According to DFT (PBE), PtNi3 (P2/m, monoclinic) has an average DOS within approximately ±0.2 eV of the Fermi level of 1.376 states/eV per atom, an average electron speed at the Fermi level of 2.733 10⁵ m/s, a spin polarization near the Fermi level of -57.21 % and a max. atomic spin moment ms of 0.709 μ_B.

At the revTPSS level, ordered Sr0.5Ca0.5NbO3 (P4/mmm, tetragonal) (remark: doubtful) shows an average DOS within approximately ±0.2 eV of the Fermi level of 0.241 states/eV per atom.

According to WC, CdCuO2 (R3m, rhombohedral) (under uniaxial strain of +1% in the [0001] direction) has an average DOS within approximately ±0.2 eV of the Fermi level of 0.743 states/eV per atom, an average electron speed at the Fermi level of 2.084 10⁵ m/s, a max. atomic spin moment ms of 0.000 μ_B, a strain energy of 0.366 meV atom⁻¹ and a uniaxial stress (tension positive) of 1.096 GPa.

According to r2SCAN meta-GGA, ordered InGa0.5Al0.5Se3 (R3, rhombohedral) (remark: doubtful: the k-mesh, or the interpolation on it, may be too coarse) has an average DOS within approximately ±0.2 eV of the Fermi level of 0.009 states/eV per atom.